Calculated properties

With r2SCAN, we obtain for rhombohedral zinc metasilicate (ZnSiO3) [R3c] a hole eff. mass (directional harmonic avg.) of 1.985 m_e and a maximum phonon frequency at Γ (simulation cell) of 841.8 cm⁻¹.
With r2SCAN, we obtain for Ca2PdIn [Cmmm] an electronic density of states near the Fermi level (within about 0.4 eV) of 0.471 states/eV per atom.
Calculations on AgGaCl3Br [P1] (+1% uniaxial strain along [100]) with HISS (remark: without LO-TO splitting) yield a highest phonon wavenumber at q = 0 (without LO–TO splitting) of 374 cm⁻¹.
Calculations on MgGeN2 [P3m1] with LDA (VWN) (remark: doubtful: the gap is so narrow that the bands may be inverted) yield an electron effective mass of 0.12 m_e.
Calculations on monoclinic Al4 N3 Sb1 [P21] with PET-OMAD-S+D3(BJ) (machine-learned potential) (remark: without LO-TO splitting) yield a highest phonon wavenumber at q = 0 (without LO–TO splitting) of 917 cm⁻¹.
With PET-OMAD-S (machine-learned potential), we obtain for orthorhombic Ca2 Ir1 Si1 [Amm2] a Hill shear modulus of 24.26 GPa, a VRH-averaged elastic modulus E of 63.90 GPa, a ν_VRH of 0.317, a longitudinal sound velocity vl (polycrystalline) of 4.107 km s⁻¹, a polycrystalline transverse sound velocity of 2.126 km s⁻¹ and an elastic Debye temperature θD of 248.3 K.
Calculations on tetragonal O4 Pb3 Sr1 [I4mm] with r2SCAN yield a frequency of the lowest Γ-point optical mode (negative values denote imaginary frequencies) of 58.00 cm⁻¹.
With LDA, we obtain for rhombohedral Hf1 P2 Sc1 [R-3m] a ΔEf of -1.5 eV/atom.